DFT results

* a-In-Zn-O (cation ratio In:Zn = 1:5), Zn atom (bonded to 3 O; to 4 O without the defect; 3.40 Å from the defect) at an O vacancy with one H 2.2 Å away (charge -1; as H on metal; the missing O was bonded to 4 Zn; the metals nearest to the vacant site are Zn at 1.6 Å, Zn at 1.6 Å, Zn at 1.9 Å, Zn at 2.3 Å and Zn at 3.4 Å): LAK on r2SCAN geometries (remark: such values missed their lab check; a learned potential made the glass; it may ionize in a larger cell; metals trap two of the electrons, and in HSE06 such forms are almost never as stable as charge +1) C_Q (e²qQ/h) of ⁶⁷Zn 55.9 MHz
* a-In-Zn-O (cation ratio In:Zn = 1:2), Zn atom (bonded to 4 O at 1.94 to 2.04 Å), pristine, quenched model 3: DFT (r2SCAN) (remark: such values missed their lab check; a learned potential made the glass) C_Q (e²qQ/h) of ⁶⁷Zn 35.2 MHz, electric-field-gradient (EFG) asymmetry η 0.12
* a-Ga-Zn-O (cation ratio Ga:Zn = 1:5), Zn atom (bonded to 4 O at 1.97 to 2.02 Å), pristine, quenched model 7: HSE06 on r2SCAN geometries (remark: such values missed their lab check; a learned potential made the glass) C_Q (e²qQ/h) of ⁶⁷Zn 19.4 MHz
* In-Ga-Zn oxide (amorphous, 1:1:4 metal atomic ratio), Zn atom (bonded to 5 O; 3.44 Å from the defect) at an O vacancy with one H 3.8 Å away (charge -1; as H on metal; the missing O was bonded to 1 In, 1 Ga and 2 Zn; the metals nearest to the vacant site are Zn at 1.6 Å, In at 1.6 Å, Zn at 2.1 Å, Zn at 2.4 Å and Ga at 2.9 Å): HSE06 on r2SCAN geometries (remark: such values missed their lab check; a learned potential made the glass; it may ionize in a larger cell; metals trap two of the electrons, and in HSE06 such forms are almost never as stable as charge +1; the sign means little, as η is near 1) C_Q (e²qQ/h) of ⁶⁷Zn 22.5 MHz
* a-Ga-Zn-O (cation ratio Ga:Zn = 1:2), Zn atom (bonded to 4 O at 1.90 to 2.08 Å), pristine, quenched model 7: DFT (r2SCAN) (remark: such values missed their lab check; a learned potential made the glass; the sign means little, as η is near 1) C_Q (e²qQ/h) of ⁶⁷Zn -15.6 MHz, electric-field-gradient (EFG) asymmetry η 0.93
* a-Ga-Zn-O (cation ratio Ga:Zn = 1:1), Zn atom (neighbours O at 2.07, 2.10, 2.10 and 2.27 Å; H at 1.66 Å; nearest metal Ga at 3.04 Å; 1.66 Å from the defect) at interstitial H (charge -1; as H on metal; nearest metals Zn at 1.7 Å, Zn at 1.7 Å, Ga at 3.1 Å, Ga at 3.2 Å and Ga at 3.4 Å): DFT (r2SCAN) (remark: such values missed their lab check; a learned potential made the glass; usually not the lowest form at this charge) C_Q (e²qQ/h) of ⁶⁷Zn -12.5 MHz, electric-field-gradient (EFG) asymmetry η 0.40
* amorphous In-Ga-Zn oxide (In:Ga:Zn = 5:1:6), Zn atom (neighbours O at 1.90, 1.94 and 1.99 Å; H at 1.81 Å; nearest metal Zn at 2.88 Å; 1.74 Å from the defect) at an O vacancy holding one H (charge +1; as H on metal; the missing O was bonded to 2 In and 2 Zn; nearest metals Zn at 1.7 Å, In at 2.0 Å, In at 2.6 Å, Zn at 2.8 Å and Zn at 3.0 Å): LAK on r2SCAN geometries (remark: such values missed their lab check; a learned potential made the glass) C_Q (e²qQ/h) of ⁶⁷Zn 25.8 MHz, electric-field-gradient (EFG) asymmetry η 0.22
* a-Ga-Zn-O (cation ratio Ga:Zn = 5:1), Zn atom (bonded to 5 O; 3.90 Å from the defect) at an O vacancy (charge +2; the missing O was bonded to 3 Ga; nearest metals Ga at 2.6 Å, Ga at 2.7 Å, Ga at 2.8 Å, Ga at 3.0 Å and Ga at 3.4 Å): DFT (r2SCAN) (remark: such values missed their lab check; a learned potential made the glass) C_Q (e²qQ/h) of ⁶⁷Zn -20.1 MHz, electric-field-gradient (EFG) asymmetry η 0.51
* a-In-Zn-O (cation ratio In:Zn = 1:1), Zn atom (bonded to 4 O; 3.64 Å from the defect) at interstitial H (charge -1; as H on metal; nearest metals In at 1.8 Å, In at 2.7 Å, Zn at 2.9 Å, In at 2.9 Å and Zn at 3.5 Å): LAK on r2SCAN geometries (remark: such values missed their lab check; a learned potential made the glass; the structure isn't a minimum in HSE06; usually not the lowest form at this charge; the sign means little, as η is near 1) C_Q (e²qQ/h) of ⁶⁷Zn 7.7 MHz
* amorphous In-Ga-Zn oxide (In:Ga:Zn = 3:1:1), Zn atom (bonded to 4 O at 1.88 to 2.02 Å), defect-free, quenched sample 6: DFT (r2SCAN) (remark: such values missed their lab check; a learned potential made the glass) C_Q (e²qQ/h) of ⁶⁷Zn 22.7 MHz, electric-field-gradient (EFG) asymmetry η 0.50
* In-Ga-Zn oxide (amorphous, 3:2:1 metal atomic ratio), Zn atom (bonded to 5 O; 2.74 Å from the defect) at an O vacancy (charge +2; the missing O was bonded to 1 In, 1 Ga and 1 Zn; nearest metals In at 2.2 Å, Ga at 2.5 Å, Zn at 2.7 Å, Zn at 2.7 Å and In at 3.5 Å): HSE06 on r2SCAN geometries (remark: such values missed their lab check; a learned potential made the glass) C_Q (e²qQ/h) of ⁶⁷Zn 25.8 MHz
* amorphous InGaZnO4, Zn atom (bonded to 4 O; 3.36 Å from the defect) at an O vacancy (charge +2; the missing O was bonded to 2 Ga and 1 Zn; nearest metals Zn at 2.1 Å, Ga at 2.4 Å, Zn at 2.9 Å, Ga at 2.9 Å and In at 3.1 Å): HSE06 on r2SCAN geometries (remark: such values missed their lab check; a learned potential made the glass) C_Q (e²qQ/h) of ⁶⁷Zn -17.9 MHz
* a-In-Zn-O (cation ratio In:Zn = 1:3), Zn atom (bonded to 3 O; 3.43 Å from the defect) at an O vacancy (charge 0; the missing O was bonded to 1 In and 3 Zn; nearest metals Zn at 1.8 Å, Zn at 1.9 Å, In at 2.2 Å, Zn at 2.8 Å and Zn at 3.4 Å): HSE06 on r2SCAN geometries (remark: such values missed their lab check; a learned potential made the glass) C_Q (e²qQ/h) of ⁶⁷Zn 54.9 MHz
* In-Ga-Zn oxide (amorphous, 2:1:3 metal atomic ratio), Zn atom (bonded to 4 O; 3.14 Å from the defect) at an O vacancy holding one H (charge -1; as H on metal; the missing O was bonded to 2 In and 1 Ga; nearest metals Ga at 2.0 Å, In at 2.4 Å, In at 2.4 Å, Zn at 3.1 Å and Ga at 3.1 Å): LAK on r2SCAN geometries (remark: such values missed their lab check; a learned potential made the glass; it may ionize in a larger cell; metals trap two of the electrons, and in HSE06 such forms are almost never as stable as charge +1; includes a lasting rearrangement of the glass) C_Q (e²qQ/h) of ⁶⁷Zn 19.5 MHz
* a-Ga-Zn-O (cation ratio Ga:Zn = 2:1), Zn atom (bonded to 4 O; 3.32 Å from the defect) at an O vacancy with one H 3.4 Å away (charge +1; as H on metal; the missing O was bonded to 2 Ga and 1 Zn; the metals nearest to the vacant site are Ga at 1.7 Å, Ga at 2.0 Å, Zn at 2.1 Å, Ga at 3.3 Å and Zn at 3.4 Å): DFT (r2SCAN) (remark: such values missed their lab check; a learned potential made the glass) C_Q (e²qQ/h) of ⁶⁷Zn -16.9 MHz, electric-field-gradient (EFG) asymmetry η 0.47
* In-Ga-Zn oxide (amorphous, 1:3:6 metal atomic ratio), Zn atom (bonded to 5 O; to 4 O without the defect; 2.64 Å from the defect) at interstitial H (charge -1; as a hydroxyl; nearest metals Zn at 2.3 Å, Zn at 2.4 Å, Ga at 2.6 Å, Zn at 2.6 Å and In at 3.0 Å): DFT (r2SCAN) (remark: such values missed their lab check; a learned potential made the glass; metals trap two of the electrons, and in HSE06 such forms are almost never as stable as charge +1; includes a lasting rearrangement of the glass) C_Q (e²qQ/h) of ⁶⁷Zn 32.5 MHz, electric-field-gradient (EFG) asymmetry η 0.37
* In-Ga-Zn oxide (amorphous, 1:2:1 metal atomic ratio), Zn atom (bonded to 5 O at 1.93 to 2.18 Å), pristine, quenched model 8: HSE06 on r2SCAN geometries (remark: such values missed their lab check; a learned potential made the glass) C_Q (e²qQ/h) of ⁶⁷Zn -18.1 MHz
* In-Ga-Zn oxide (amorphous, 2:1:2 metal atomic ratio), Zn atom (bonded to 4 O; 3.41 Å from the defect) at an O vacancy with one H 3.5 Å away (charge -1; as H on metal; the missing O was bonded to 1 In, 1 Ga and 1 Zn; the metals nearest to the vacant site are Zn at 1.7 Å, In at 1.9 Å, In at 2.4 Å, Zn at 3.3 Å and In at 3.4 Å): LAK on r2SCAN geometries (remark: such values missed their lab check; a learned potential made the glass; it may ionize in a larger cell; metals trap two of the electrons, and in HSE06 such forms are almost never as stable as charge +1) C_Q (e²qQ/h) of ⁶⁷Zn 22.4 MHz
* In-Ga-Zn oxide (amorphous, 1:1:2 metal atomic ratio), Zn atom (bonded to 3 O and 1 H; to 4 O without the defect; 1.69 Å from the defect) at an O vacancy with one H 2.1 Å away (charge -1; as H on metal; the missing O was bonded to 1 Ga and 3 Zn; the metals nearest to the vacant site are Ga at 1.5 Å, Zn at 1.7 Å, Zn at 1.8 Å, Zn at 2.0 Å and Zn at 3.3 Å): LAK on r2SCAN geometries (remark: such values missed their lab check; a learned potential made the glass; it may ionize in a larger cell; metals trap two of the electrons, and in HSE06 such forms are almost never as stable as charge +1) C_Q (e²qQ/h) of ⁶⁷Zn -10.3 MHz
* In-Ga-Zn oxide (amorphous, 1:4:1 metal atomic ratio), Zn atom (bonded to 4 O at 1.89 to 2.09 Å), pristine, quenched model 8: HSE06 on r2SCAN geometries (remark: such values missed their lab check; a learned potential made the glass) C_Q (e²qQ/h) of ⁶⁷Zn 24.5 MHz
* In-Ga-Zn oxide (amorphous, 1:3:2 metal atomic ratio), Zn atom (bonded to 5 O and 1 H; to 5 O without the defect; 2.07 Å from the defect) at an O vacancy holding two H (charge +2; as one H on metal and a hydroxyl; the missing O was bonded to 2 Ga and 2 Zn; nearest metals Zn at 1.5 Å, Ga at 1.9 Å, Zn at 2.2 Å, Ga at 2.3 Å and Ga at 3.3 Å): HSE06 on r2SCAN geometries (remark: such values missed their lab check; a learned potential made the glass) C_Q (e²qQ/h) of ⁶⁷Zn 18.8 MHz